DFT results

amorphous InGaZnO4, Zn atom (bonded to 4 O; 3.42 Å from the defect) at an O vacancy holding one H (charge +1; as H on metal; the missing O was bonded to 2 In and 1 Zn; nearest metals In at 2.1 Å, In at 2.1 Å, Zn at 2.3 Å, Ga at 2.9 Å and Zn at 3.1 Å); r2SCAN meta-GGA (remark: such values missed their lab check; a learned potential made the glass; the structure isn't a minimum in HSE06); C_Q(⁶⁷Zn): 17.2 MHz; asymmetry parameter η of the electric field gradient tensor: 0.86
wurtzite-type Al₀.₆₇Sc₀.₃₃N(0001) capacitor with C-terminated TaC(111) electrodes at zero bias, 8 cation layers, cation-ordered alloy with the minority species in zigzag chains, rocksalt-structured TaC strained into lattice match with the film, sharp-interface monodomain model, layers indexed from the interface at the tail of P; r2SCAN+rVV10 (remark: not checked against measurements); average Bader charge of the cations in cation plane 1: 2.19 e; average Bader charge of the cations in cation plane 2: 2.23 e; average Bader charge of the cations in cation plane 3: 2.23 e; average Bader charge of the cations in cation plane 4: 2.23 e; average Bader charge of the cations in cation plane 5: 2.23 e; average Bader charge of the cations in cation plane 6: 2.23 e
P–Re pair (neutral atoms, isolated), energies in the center-of-mass system, classical scattering by the repulsive branch of the lowest state identified; scalar-relativistic r2SCAN (remark: not checked against measurements); elastic momentum-transfer cross section Q_m at 100 eV: 3.97 Å²; elastic momentum-transfer cross section Q_m at 300 eV: 2.47 Å²; elastic momentum-transfer cross section Q_m at 1000 eV: 1.30 Å²; elastic momentum-transfer cross section Q_m at 3000 eV: 0.667 Å²
gaseous Al2Me6, name: trimethylaluminium dimer; ωB97X-D3(BJ); zero-point energy correction: 5.921 eV
elementary step Mo(cyclo[CCHCHCHCH])(ads) → Mo(ads) + cyclo[CCHCHCHCH](ads) on the Mo(111) surface; rev-vdW-DF2 (remark: this method missed its lab check; the saddle has no imaginary mode on a rigid slab); energy barrier for the surface reaction from the adsorbed initial state: 0.76 eV
amorphous In-Ga-Zn-O (In:Ga:Zn = 2:1:1), O atom (bonded to 3 In and 1 Ga; 3.57 Å from the defect) at interstitial H (charge +1; as a hydroxyl; nearest metals Ga at 2.4 Å, In at 2.7 Å, In at 2.8 Å, Ga at 2.9 Å and Zn at 3.0 Å); HSE06 on r2SCAN geometries (remark: such values missed their lab check; a learned potential made the glass); NQCC C_Q for ¹⁷O: 4.02 MHz
gas-phase dissociative electron attachment e⁻ + AlCl(NMe3) → Al(NMe3) + Cl⁻; B2GP-PLYP-D3(BJ)//ωB97X-D3(BJ) (remark: not checked against measurements); 0 K thermochemical threshold energy: 1.63 eV
gaseous Nb(NtBu)F, name: (tert-butylimido)fluoroniobium; B2GP-PLYP-D3(BJ)//ωB97X-D3(BJ) (remark: not checked against measurements; a ground state's spin is unsure); electron affinity (adiabatic): 1.08 eV; negative-ion vertical detachment energy: 1.40 eV
V_In with added H near the a-HfO₂/a-In₂O₃ interface, 3.0 Å from interface 1 on the amorphous In₂O₃ side; HSE06 hybrid DFT (remark: one site in one model; includes a wider rearrangement of the stack; a broken-symmetry spin state; its depth differs with its charge; not checked against measurements); E_bind of H (isolated-atom reference, positive = stable against loss of the atom), same charge +3 with and without the atom: 4.59 eV; E_bind of H (isolated-atom reference, positive = stable against loss of the atom), same charge +2 with and without the atom: 4.66 eV
interstitial H in amorphous In-Ga-Zn oxide (In:Ga:Zn = 4:1:1), 174-atom sample no. 6, Fermi level at the conduction band minimum, against ½H2; DD-PBE0 (remark: a learned potential made the glass; the activation energy is too high, to judge by measurements); E_f + E_m (lowest formation energy, long-range migration barrier), q = +1: 0.22 eV
diamond cubic Si (Fd-3m), vacancy of Si next to a vacancy of Si, charge -1, spin 1/2, about Cs symmetry, nucleus: Si with 4 Si at 2.35 to 2.37 Å, 8.86 Å from the atom with the most spin, mean of 2 alike; DD-PBE0 on HSE06 geometries (remark: the ground state is unsure; may not be the lowest state of this charge; may be spin-contaminated; not the lowest state that a search found; the isotropic part lacks core polarization); isotropic HFCC of ²⁹Si: 19.5 MHz; A_dip(²⁹Si) (A∥ = A_iso + 2A_dip): 3.06 MHz
Ir(2,4-pentanedionate)3 surface species on (111)-oriented iridium, acac: acetylacetonate; optB88-vdW//rev-vdW-DF2 (remark: the same calculation in rev-vdW-DF2 missed its lab check on binding energies); harmonic-oscillator adsorption free energy at 10 Pa, 200 °C: -0.44 eV; harmonic-oscillator adsorption free energy at 10 Pa, 300 °C: -0.06 eV; harmonic-oscillator adsorption free energy at 10 Pa, 400 °C: 0.33 eV